Compound  Case  Functional  Remark  Nearest-neighbor distance from adsorbate Al to surface Al [Å]  Shortest Al–Cu bond length between adsorbate and surface [Å]  Shortest H–Al bond length between adsorbate and surface [Å]  d(Al–N) in the adsorbate [Å]  d(C–N) in the adsorbate [Å]  Longest aluminum-hydrogen bond length in the adsorbate [Å]
AlH3(N(CH3)3) adsorbed on Al-terminated θ-CuAl2(001) precovered with 2.2 hfac per nm²  1.83 nm² cell, hfac: hexafluoroacetylacetonate  rev-vdW-DF2  the surface itself rearranges; the layer rearranges into a lower form than its reference; the layer has a lower arrangement that the search missed; the search may have missed a lower arrangement of the layer  2.86  2.92  1.75  2.08  1.49  1.75